Calculated properties

| Crystal | Space group | Case | Functional | Remark | Result |
|---|---|---|---|---|---|
| V2ReS6 | Cm | uniaxial strain ε = +0.75% along [010] | HSE06+D3(BJ) | - | density of states within about 0.2 eV of the Fermi level 0.319 states/eV per atom |
| MnCo3Pt2Ni2 | P-4m2 | P = 4 GPa | hybrid DFT (HSE06) | - | density of states within about 0.2 eV of the Fermi level 0.378 states/eV per atom; spin polarisation near the Fermi level -38.76 %; largest spin moment on one atom 4.075 μB |
| C15 PuNi2 | - | - | rMS-RPBEl | doubtful: the average over energy may be far from the value at the Fermi level itself, and can even change the other way | density of states within about 0.2 eV of the Fermi level 2.230 states/eV per atom |
| FeCo3B4 | Pm | uniaxial strain ε = -2.25% along [010] | DFT (r2SCAN) | - | density of states within about 0.2 eV of the Fermi level 0.337 states/eV per atom; spin polarisation near the Fermi level -37.71 %; largest spin moment on one atom 1.555 μB |
| Cd2CoPtN | P4/mmm | - | HSEsol | - | density of states within about 0.2 eV of the Fermi level 0.240 states/eV per atom; shear modulus (Hill average) 35.36 GPa; Young's modulus (Hill average) 98.24 GPa; elastic constant C11 194.4 GPa; elastic constant C12 79.24 GPa; elastic constant C13 101.7 GPa |
| Ru3NiGa4 | R-3m | - | DFT (r2SCAN) | - | density of states within about 0.2 eV of the Fermi level 0.285 states/eV per atom |
| Y5N | R-3m | uniaxial strain ε = -2.25% along [1-100] | DFT-PBEsol | - | density of states within about 0.2 eV of the Fermi level 1.020 states/eV per atom; energy relative to the unstrained cell 3.987 meV/atom; uniaxial stress, positive in tension -2.237 GPa |
| Ni5Cu | P-6m2 | biaxial ε∥ = +1.5%, (0001) plane | DFT (r2SCAN) | - | density of states within about 0.2 eV of the Fermi level 1.216 states/eV per atom; spin polarisation near the Fermi level -75.47 %; largest spin moment on one atom 0.778 μB; orbital moment of the most magnetic element 0.053 μB; energy relative to the unstrained cell 5.782 meV/atom; mean in-plane stress, positive in tension 5.631 GPa |